Calculated properties

1. La₂Y₄SnSiC₂ in I4/mmm: PBEsol electronic DOS in a window of about ±0.4 eV centered on the Fermi energy 0.472 states/eV per atom, Voigt–Reuss–Hill shear modulus 55.26 GPa, modulus of elasticity (Hill average) 134.9 GPa, highest zone-center phonon frequency of the computed cell 468.2 cm^-1, νH 0.220, polycrystalline longitudinal sound velocity 5.230 km/s
2. SnMoS2Te2 in P-6m2: rVV10 average volume per atom 24.7 Å³/atom